scheelite-type YVO4, Au replacing vanadium (Au_V), site fraction 1/4 by LDA+U -> net spin moment of the cell 2 μB, largest spin moment on one atom 0.433 μB
NbOCl2Br (space group C2), neutral O vacancy, 30-atom cell, from the pure elements by HSE06+D3(BJ) (remark: doubtful: it includes the strain energy of another functional's geometry) -> defect formation energy 4.75 eV
tetragonal CaMnAsH (space group P4/nmm) by SevenNet-l3i5 (machine-learned potential) (remark: without LO-TO splitting) -> top optical phonon 932 cm⁻¹
trigonal Pt2Si (space group P31m), Zn replacing Pt (Zn_Pt) (11-fold site), site fraction 1/18 by rev-vdW-DF2 (remark: doubtful: it includes the strain energy of another functional's geometry) -> substitution energy 0.31 eV
monoclinic Mg2C3 (space group C2/m), Au replacing Mg (Au_Mg), site fraction 1/16 by HSE (remark: doubtful: a missing or small moment may come from starting with too little spin, or none) -> computed gap between filled and empty levels 0.000 eV
monoclinic FeBi2F8(010) slab (space group C2/m), slab thickness = 11.0 Å by HISS -> electron affinity 2.71 eV
orthorhombic PdCu2Si (space group Fmmm) by GGA-PBEsol -> density of states within about 0.4 eV of the Fermi level 0.307 states/eV per atom
Cs2BaCd2Se4 (space group C2/m), Sb substituting for Se (3-fold site), 1 in 12 by r²SCAN -> net spin moment of the cell 1 μB, largest spin moment on one atom 0.379 μB